DFT results

ωB97M-V//PBE0-D3(BJ) gives the gas-phase reaction TaF4(NMe2) → TaHF4 + MeN=CH2 (remark: not checked against measurements) a molar enthalpy of reaction, Δ_rH_m, at 298 K of 213.1 kJ/mol, a ΔG_r at 298 K and 1 bar of 164 kJ/mol, a ΔG_r at 500 K and 1 bar of 129 kJ/mol and a ΔG_r at 700 K and 1 bar of 94 kJ/mol.

r²SCAN-D4//ωB97X-D3(BJ) gives the gas-phase dissociative ionization e⁻ + FeCl(CO)3 → Fe(CO)3 + Cl⁺ + 2 e⁻ (remark: not checked against measurements; a ground state's spin is unsure) a thermodynamic threshold energy at 0 K of 16.48 eV.

scalar-relativistic ωB97M-V predicts that an isolated pair of neutral La and Au atoms (lowest electronic state found, relative to the separate atoms) (remark: not checked against measurements) has an interaction potential at an internuclear distance of 1.5 Å of 34.63 eV, an interaction potential at an internuclear distance of 1.6 Å of 21.77 eV, an interaction potential at an internuclear distance of 1.8 Å of 7.994 eV, an interaction potential at an internuclear distance of 2 Å of 1.863 eV, an interaction potential at an internuclear distance of 2.2 Å of -0.919 eV and an interaction potential at an internuclear distance of 2.4 Å of -2.232 eV.

B2GP-PLYP-D3(BJ)//ωB97X-D3(BJ) predicts that the gas-phase ion-pair formation e⁻ + Mo(NtBu)(OH)2 → Mo(OH)2⁻ + NtBu⁺ (rearranged) + e⁻ (remark: not checked against measurements; a ground state's spin is unsure; spin-contaminated) has a thermodynamic threshold energy at 0 K of 10.53 eV.

transition-state theory on optB88-vdW//r²SCAN+rVV10 predicts that the reaction MoO2Cl2 → MoO2Cl2* (between the inhibitors) at a full inhibitor layer of benzotriazole (bound by benzotriazole → C6H4N3* + ½ H2; 5.0 per nm²), less one molecule per cell, on bare (100) face of TiN (1.78 nm² supercell, gas pressure 10 Pa) (remark: not checked against measurements; from a constrained structure, not a true saddle; its electronic state is in doubt; the top may be a constrained point on the way into the layer; with estimated vibrations) has an Arrhenius activation energy E_a with the adsorbed state as initial state, T = 400 °C of 1.07 eV and a log10 of the surface reaction rate constant relative to the adsorbed state, k in s⁻¹, T = 400 °C of 2.9.

PBEsol on HSE06 geometries gives a substitutional sulfur impurity in c-Si (charge +1, spin 1/2, about C3v symmetry, nucleus: Si with 4 Si at 2.35 to 2.37 Å, 3.77 Å from the atom with the most spin, mean of 6 alike) (remark: the isotropic part lacks core polarization) an A_iso(²⁹Si) of -9.65 MHz and an anisotropic HF interaction constant b for ²⁹Si (defined by A∥ = a + 2b) of -0.57 MHz.

r2SCAN predicts that MoSi2 in I4/mmm (C11b structure, in compression along [110], other stresses relaxed) has a transverse strain along [001] at 0.8% compressive strain of 0.1 %, a transverse strain along [001] at 2% compressive strain of 0.3 %, a transverse strain along [001] at 4% compressive strain of 0.8 %, a transverse strain along [001] at 6% compressive strain of 1.3 %, a transverse strain along [001] at 8% compressive strain of 1.9 % and a transverse strain along [001] at 10% compressive strain of 2.7 %.

scalar-relativistic r²SCAN predicts that a pair of neutral K and Au atoms in vacuum (lowest state identified, spin-unrestricted SCF) has a net number of unpaired spins at a separation of 2.2 Å of 0.00 and a net number of unpaired spins at a separation of 2.4 Å of 0.00.

B2GP-PLYP-D3(BJ)//ωB97X-D3(BJ) gives the gas-phase ion-pair formation e⁻ + Ru(acac)2 → Ru(acac)⁺ + acac⁻ + e⁻ (acac: acetylacetonato) (remark: not checked against measurements) a thermodynamic threshold energy at 0 K of 8.37 eV.

r²SCAN+rVV10 gives the reaction Si-O + H2 → Si-H + H-O of one molecule with one Si-O bond in glassy SiO2 (in the final state of the reaction at Si in 4-fold O coordination, cleaving a typical 1.63 Å bond to O that linked 2 Si at an angle of 142°) (remark: a learned potential made the glass) an internuclear distance r between the attacked silicon and the leaving oxygen of 2.73 Å, an internuclear distance r between the target silicon and the molecule's hydrogen atom that attacks it of 1.46 Å, a distance of the transferred hydrogen from the incoming molecule's attacking hydrogen of 3.13 Å and an interatomic distance between the departing O and the migrating H of 0.97 Å.

HSE06 on r²SCAN geometries predicts that an O atom (neighbours Ga at 1.84 Å (which has 4 O), Ga at 1.84 Å (3 O), Ga at 2.03 Å (5 O); 3.23 Å from the defect) at an O vacancy holding one H (charge 0; as H on metal; the missing O was bonded to 2 Ga and 1 Zn; nearest metals Ga at 1.6 Å, Ga at 1.9 Å, Zn at 2.2 Å, Ga at 3.2 Å and Ga at 3.3 Å) in non-crystalline In–Ga–Zn oxide with [In]:[Ga]:[Zn] = 1:3:2 (remark: not checked against measurements; a learned potential made the glass; this form is never the stable one in HSE06) has a ¹⁷O Fermi contact term of -52.0 MHz, a smallest-magnitude principal component of the oxygen-17 hyperfine interaction of -42.7 MHz, a ¹⁷O hyperfine principal value (intermediate in magnitude) of -43.0 MHz and a largest-magnitude principal value of the ¹⁷O hyperfine tensor of -70.4 MHz.

RPBE//rev-vdW-DF2 gives the reaction Al(CH3CH(CH2)CH3)2(CH3)* → Al(CH3CH(CH2)CH3)2* + CH3* on Al-terminated Al3Ti(110) (remark: this method puts whole depositions too far uphill) a Δ_rE for separately adsorbed species of -0.50 eV.

r²SCAN+rVV10 gives the reaction [C6H5N]H* + Hf(NMe2)4 → [C6H5N]Hf(NMe2)3* + HNMe2 (Hf(NMe2)4 = tetrakis(dimethylamido)hafnium) at a full inhibitor layer of aniline (bound by aniline → C6H6N* + ½ H2; 2.0 per nm²), less one molecule per cell, on clean Co(0001) surface (A = 1.47 nm² per cell) a d_short(H-N) of the reacting pairs at the TS of 1.21 Å, a longer forming-or-breaking H-N distance at the TS of 1.42 Å, a d_short(Hf-N) of the reacting pairs at the TS of 2.29 Å and a longer forming-or-breaking Hf-N distance at the TS of 2.44 Å.

scalar-relativistic ωB97M-V gives a pair of neutral Cs and Os atoms in vacuum (lowest state found, E(AB) − E(A) − E(B)) (remark: not checked against measurements) an interaction potential at an internuclear distance of 0.4 Å of 8793.6 eV, an interaction potential at an internuclear distance of 0.45 Å of 6109.6 eV, an interaction potential at an internuclear distance of 0.5 Å of 4399.5 eV, an interaction potential at an internuclear distance of 0.6 Å of 2444.0 eV, an interaction potential at an internuclear distance of 0.7 Å of 1411.0 eV and an interaction potential at an internuclear distance of 0.8 Å of 841.1 eV.

r²SCAN-D4/SMD//B3LYP-D4 gives the step [Al(OH)3(NH2)]⁻ + H2O → [Al(OH)4]⁻ + NH3 in aqueous medium (un-ionized molecules at 1 M in pure water, without explicit solvation) (remark: checked against only a few measurements) a ΔG at 25 °C of -76.9 kJ/mol.

r²SCAN with HSE06 band edges predicts that an arsenic interstitial in tetragonal BaTiO3 (remark: the perfect host is probably unstable at 0 K; a lower state may be missing; a charge may not be stable) has an E_ZPL (electron capture, initial charge +4) of 1.99 eV, a lattice reorganization energy λ (e⁻ capture, initial q = +4) of 1.17 eV, an average phonon energy for electron capture in charge state +4 of 68 meV, a lower limit on the Huang–Rhys factor for electron capture by a center of charge +4 of 17.3, a configuration-coordinate crossing-point barrier for electron capture by the +4 charge state of 0.14 eV and an emission bandwidth at 300 K for electron capture by a center of charge +4 of 0.71 eV.